Compound & Symmetry & Case & Functional & Remark & Maximum zone-center phonon frequency (no LO-TO splitting) [cm⁻¹] \\
\hline
TlGaAlP$_{3}$ & P3m1, no. 156 & - & MACE-MPA-0 (machine-learned potential) & without LO-TO splitting & 423 \\
Al4PAs2Sb & I-42m & - & DFT-r2SCAN & without LO-TO splitting & 410 \\
1T-HfSe$_{2}$ & - & +3% [1-100]/[0001] shear strain & optB86b-vdW & without LO-TO splitting & 216 \\
Cs$_{2}$SrF$_{4}$ & I4/mmm, no. 139 & - & DFT-r2SCAN & without LO-TO splitting & 372 \\
CuGeP$_{2}$ & I-42d, no. 122 & (001) plane strained biaxially by +2%, remaining dimensions unchanged & DFT-r2SCAN & without LO-TO splitting & 344 \\
Cu$_{3}$In$_{3}$SeS$_{5}$ & P31m, no. 157 & - & DFT-PBEsol & without LO-TO splitting & 335 \\
LaAuOSe & P4/nmm, no. 129 & - & DFT-r2SCAN & without LO-TO splitting & 425 \\
BaLaPd$_{2}$Sb$_{2}$ & P-3m1, no. 164 & - & HISS & without LO-TO splitting & 185 \\